formula & space group & system & method & remark & result & experiment \\
\hline
sphalerite-type cadmium selenide & - & $\mathrm{Bi_{Cd}}$ center, 1 out of 16 & HSE & - & calculated largest E$_g$ near the Fermi energy 1.512 eV; calculated E$_{gap}$ (HOMO-LUMO) 0.000 eV & undoped CdSe (zincblende, F-43m): band gap = 1.7 eV (300 K) \\
Mg6Ir2Rh & - & (0001) film, about 8 Å thick (on the ordered crystal's own axes), with In for the outermost Mg & PBEsol+DMFT & - & long-time d-shell moment in the paramagnet (maximum over sites) 0.039 μ_B; largest equal-time local magnetic moment of any d shell 0.932 μ_B; m*/m$_{band}$ 1.023 & - \\
orthorhombic ordered In$_{0.8}$Ga$_{0.2}$As$_{0.2}$Sb$_{0.8}$ & Imm2, No. 44 & (010) surface plane, 9.0 Å slab & BEEF-vdW & - & electron affinity χ 4.2 eV & - \\
hexagonal ThPtAl & P$\bar{6}$2m, No. 189 & (10$\bar{1}$0) surface plane, 18.7 Å slab & GGA-PBEsol & - & DOS within ~0.2 eV of E$_F$ 0.583 states/eV per atom & - \\
tetragonal Co$_2$AgCu & I4/mmm, No. 139 & (100) surface plane, 7.1 Å slab & HSE & - & work function Φ 4.0 eV & - \\
monoclinic Pt$_4$AuSn & P2$_1$/m, No. 11 & $\mathrm{Al_{Pt}}$ center (next to 1 Au, 10 Pt and 1 Sn), 1 out of 16 & MS0 & - & DOS within ~0.4 eV of E$_F$ 0.466 states/eV per atom & - \\
trigonal Zr$_5$Te$_6$ & P$\bar{3}$m1, No. 164 & $\mathrm{La_{Zr}}$ center (site 1 of 4), 1 out of 15 & r²SCAN & - & substitutional energy -0.6 eV & - \\
NbCoGe & F-43m & - & DFT-LDA & - & CBM effective mass 0.23 m_0 & - \\
Ti5Ru4Zn & P4/mmm & (101) surface, 9.0 Å film & HSE & doubtful: it includes the strain energy of another functional's geometry & γ$_{surf}$ 2.9 J/m2 & - \\
Rh5CoAl4 & P4/mmm & - & r²SCAN & - & volume 13 A^3/atom & - \\
orthorhombic CoPt$_6$Ni$_5$ & Cmmm, No. 65 & - & GGA-PBEsol & without LO-TO splitting & ω$_{max}$(Γ) 250 cm⁻¹ & - \\
NaAgTl2F6 & R3 & O substituting for F (2-fold site), 1 in 18 & GGA-PBEsol & - & substitutional energy 2.4 eV & - \\